DFT-LDA run on Mg₂CuZnO₄ (#47) (remark: doubtful: the cell and its end members may not have kept one structure) finished: energy of mixing from Mg3ZnO4 and Cu3ZnO4 in the Pmmm structure = 3.175 meV/atom